Simulation summary

Compound	Space group	Case	Theory	E$_{vac}$ − E$_{CBM}$ [eV]
HfSe$_{2}$ (0 0 1)	P2$_{1}$/c, monoclinic	9.9 Å film	PBE	4.31